{"compound": "corundum-type Ti2O3", "method": "DFT-r2SCAN", "a [Å]": 5.102, "unit cell dimension c [Å]": 13.787, "expt.": "a = 5.158, c = 13.611 Å (corundum, 296 K)"}